DFT results

When Cd3SSe2 (space group I-4m2) is calculated with DFT (LDA), the calculated band gap Eg is 0.35 eV. When tetragonal Cu2InGaS4 (space group I-4) is calculated with DFT-PBEsol, the calculated band gap Eg is 0.43 eV.